Computed values

crystal; case; functional; remark; local s spin magnetization inside the PAW sphere [electrons]; p-orbital spin population in the atom's PAW sphere [electrons]; d spin density integrated over the atom's PAW sphere [electrons]
amorphous InGaZnO4 with a low mass density of 5.24 g cm⁻³; "Ga atom (neighbours O at 1.86, 1.88 and 1.88 Å; H at 1.57 Å; nearest metal Zn at 2.96 Å; 1.57 Å from the defect) at an O vacancy holding one H (charge 0; as H on metal; the missing O was bonded to 2 Ga and 2 Zn; nearest metals Ga at 1.7 Å, Zn at 2.5 Å, Ga at 2.9 Å, In at 3.3 Å and Zn at 3.5 Å)"; HSE06 on r²SCAN geometries; "a learned potential made the glass; this form is never the stable one in HSE06"; 0.003; 0.004; 0.001